DFT results

Within r2SCAN+rVV10, B_Se in ordered Mg₀.₅Zn₀.₅Se (No. 115) (atomically ordered alloy) (remark: this charge state isn't settled) is found to have a distance from the B atom to its nearest neighbour, Se (charge +3) of 2.09 Å and a displacement of the B atom from the lattice site (charge +3) of 2.38 Å.